DFT results

Crystal & Symmetry & Case & Theory & Remark & Result \\
\hline
ordered K0.75Li0.25Si & Pnma, no. 62 & 300 K & r2SCAN & - & size of cubic forces relative to harmonic forces in per cent for classical thermal motion 23; percent 4-phonon contribution to τ⁻¹ of heat-carrying phonons 11; percent of lattice heat conduction due to interband phonon tunneling 35 \\
NiSbAsO6 & P-31c & at 300 K & r²SCAN+U & - & median phonon MFP for thermal transport 64 nm; thermal-conductivity-weighted median phonon group velocity 3.6 km/s; median τph (heat carriers) 14 ps \\
Ca3P3N7 & P2/c & electrons & HSE06 with spin–orbit coupling & - & Seebeck coefficient at 300 K and a carrier concentration of 1e+18 cm⁻³ -551 μV K⁻¹; Seebeck coefficient at 300 K and a carrier concentration of 1e+19 cm⁻³ -356 μV K⁻¹; Seebeck coefficient at 300 K and a carrier concentration of 1e+20 cm⁻³ -186 μV K⁻¹; Seebeck coefficient at 300 K and a carrier concentration of 1e+21 cm⁻³ -91 μV K⁻¹ \\
olivine-type Mg2GeS4 & - & holes & HSE06 with spin–orbit coupling & - & peak thermoelectric power factor per relaxation time at 300 K 12 ×10¹⁰ W/(m K² s); peak thermoelectric power factor per relaxation time at 600 K 27 ×10¹⁰ W/(m K² s); peak thermoelectric power factor per relaxation time at 900 K 35 ×10¹⁰ W/(m K² s) \\
BaTb2PdO5 & P4/mbm, no. 127 & - & r2SCAN & - & mean phonon frequency ⟨ω⟩ for Ba atoms 100 1/cm; mean phonon frequency ⟨ω⟩ for Tb atoms 139 1/cm; mean phonon frequency ⟨ω⟩ for Pd atoms 215 1/cm; mean phonon frequency ⟨ω⟩ for O atoms 384 1/cm \\
Sr2Pb2GdCu3O8 & P4/mmm & - & r2SCAN & - & ΔE_hull 11 meV atom⁻¹; cohesive energy (E_coh) 4.88 eV atom⁻¹; D_calc 7.69 g/cm3; heat of formation with spin-orbit effects included -1.863 eV atom⁻¹ \\
PdGeSe3 & C2/m, no. 12 & 600 K & r²SCAN+rVV10 & - & wavenumber below which vibrational modes carry 50% of the heat current 54 1/cm; wavenumber below which vibrational modes carry 90% of the heat current 112 1/cm \\
Sr4RhO6 & R-3c, no. 167 & - & r2SCAN & - & average phonon frequency 273 1/cm; ΘD from the first moment of the phonon DOS 523 K; width of the largest phonon bandgap 11 1/cm; zero-point energy correction 50.7 meV atom⁻¹; heat capacity per unit mass at constant volume and 298 K 0.423 J g⁻¹ K⁻¹ \\
InSe2 & C2/m, no. 12 & n-type carriers & HSE06 with spin–orbit coupling & - & peak thermoelectric power factor per relaxation time at 300 K 10 ×10¹⁰ W/(m K² s); peak thermoelectric power factor per relaxation time at 600 K 28 ×10¹⁰ W/(m K² s); peak thermoelectric power factor per relaxation time at 900 K 46 ×10¹⁰ W/(m K² s) \\
ordered In0.25Al0.75Sb & P-43m, no. 215 & - & r²SCAN+rVV10 and r²SCAN & - & maximum thickness-shear electromechanical coupling coefficient k² 0.1 %; largest effective e31 of a substrate-clamped film 0.08 C/m2; maximum harvesting FOM (e31,f)²/(ε_0ε_r) 0.1 GPa \\
GaPOS3 & P1 & - & r2SCAN & - & max. EO coefficient rij 6.24 pm/V; maximum electro-optic figure of merit n³r 62.3 pm/V; maximum n³r/ε with ε along the applied field 7.89 pm/V \\
CaNi4As3 & P4/mmm, no. 123 & - & r2SCAN & - & Drude plasma energy 4.5 eV; RMS Fermi speed 0.41 ×10⁶ m/s; Fermi-level density of states g(EF) summed over spin 0.71 per eV per atom; electron–phonon coupling constant λ 0.56; transport e-ph coupling strength (λtr) 0.65; λtr-weighted median phonon energy 10 meV \\
BaAs2P & C2/m, no. 12 & - & r²SCAN with spin–orbit coupling & The undoped crystal's own electrons and holes change the coefficient by 10 μV/K or more up to 10¹⁸ per cm³ at 600 K and up to 10¹⁹ at 900 K, and the second set's often at heavier doping and lower temperature too. Those values, of which some even have their sign reversed, hang on the gap, and on giving electrons and holes the same relaxation time. r2SCAN usually makes a gap too narrow. HSE06 gives these bands a gap of 0.91 eV & undoped Seebeck coefficient along the best-conducting direction at 300 K -65 μV K⁻¹; undoped Seebeck coefficient along the best-conducting direction at 600 K -102 μV K⁻¹; undoped Seebeck coefficient along the best-conducting direction at 900 K -142 μV K⁻¹; undoped Seebeck coefficient along the second-best conducting direction at 300 K -783 μV K⁻¹; undoped Seebeck coefficient along the second-best conducting direction at 600 K -371 μV K⁻¹; undoped Seebeck coefficient along the second-best conducting direction at 900 K -264 μV K⁻¹ \\
Rb2ZnH4 & Pnma & - & r2SCAN & - & mean phonon frequency ⟨ω⟩ for Rb atoms 70 1/cm; mean phonon frequency ⟨ω⟩ for Zn atoms 128 1/cm; mean phonon frequency ⟨ω⟩ for H atoms 872 1/cm \\
BaSrMgP2 & Cmc21, no. 36 & - & r²SCAN and r²SCAN+rVV10 & - & max. EO coefficient rij 4.17 pm/V; maximum electro-optic figure of merit n³r 81.9 pm/V; maximum n³r/ε with ε along the applied field 5.64 pm/V \\
BaBiBO4 & P21/m & at 300 K & r2SCAN & - & size of cubic forces relative to harmonic forces in per cent for classical thermal motion 14; percent 4-phonon contribution to τ⁻¹ of heat-carrying phonons 19; percent of lattice heat conduction due to interband phonon tunneling 9 \\